r²SCAN+rVV10 run on unpassivated Si(100) p(2×2) surface with buckled dimers, reaction SiMe3(NMe2) → SiMe3* + NMe2* (dissociative adsorption), A = 1.18 nm² per surface cell finished: length of the new Si-Si bond in the product = 2.36 Å, length of the new N-Si bond in the product = 1.73 Å